First-principles data

Formula	Case	Method	Remark	Oxygen-17 quadrupolar coupling C_Q [MHz]
amorphous InGaZnO4 of low density (4.75 g/cm³)	O atom (bonded to 1 In and 2 Zn; 3.99 Å from the defect) at interstitial H (charge -1; as H on metal; nearest metals Ga at 1.6 Å, Ga at 3.3 Å, Zn at 3.5 Å, Zn at 3.5 Å and Ga at 3.6 Å)	LAK on r2SCAN geometries	such values missed their lab check; a learned potential made the glass; usually not the lowest form at this charge; includes a lasting rearrangement of the glass	4.32